Computed values

## BN (F-43m), Mg on B's site next to Mg on B's site, charge 0, spin 1, about C2v symmetry, nucleus: N with 2 B at 1.46 to 1.47 Å and 2 Mg at 1.86 Å, with the most spin
PBEsol on HSE06 geometries results
remark: probably depends on the cell's size; a mean over unlike nuclei or directions
isotropic ¹⁴N hyperfine coupling a: 4.12 MHz
axial ¹⁴N hyperfine coupling b (A∥ = a + 2b): 9.62 MHz
net spin on the atom (in its Voronoi cell): 0.381 electrons

## wurtzite AlN (P63mc), S on N's site next to Ti on Al's site, charge 0, spin 1, about C3v symmetry, nucleus: N with 4 Al at 1.93 to 1.94 Å and 1 Ti at 2.42 Å, 2.42 Å from the atom with the most spin
PBEsol on HSE06 geometries results
isotropic ¹⁴N hyperfine coupling a: -1.09 MHz
axial ¹⁴N hyperfine coupling b (A∥ = a + 2b): -0.37 MHz
quadrupole coupling eQVzz/h of ¹⁴N: 0.59 MHz
net spin on the atom (in its Voronoi cell): 0.044 electrons

## beta-Si3N4 (P63/m), nearest-neighbor C_{Si}–Hf_{Si} pair, charge -3, spin 1/2, about C1 symmetry, nucleus: N with 3 Si at 1.69 to 1.81 Å, 2.67 Å from the atom with the most spin
r2SCAN on HSE06 geometries results
remark: in a test radical the isotropic part was over 25% off the all-electron value
isotropic ¹⁴N hyperfine coupling a: 14.0 MHz
axial ¹⁴N hyperfine coupling b (A∥ = a + 2b): 1.42 MHz

## wurtzite GaN (P63mc), nearest-neighbor Cd_{Ga}–V_{N} pair, charge +1, spin 1/2, about Cs symmetry, nucleus: N with 4 Ga at 1.90 to 1.97 Å, 3.65 Å from the atom with the most spin, mean of 2 alike
HSE results
remark: this charge is never the stable one
isotropic ¹⁴N hyperfine coupling a: 4.38 MHz
axial ¹⁴N hyperfine coupling b (A∥ = a + 2b): 1.61 MHz
quadrupole coupling eQVzz/h of ¹⁴N: 0.70 MHz
field-gradient asymmetry η: 0.42
net spin on the atom (in its Voronoi cell): 0.030 electrons
net s spin on the atom (in its PAW sphere): 0.002 electrons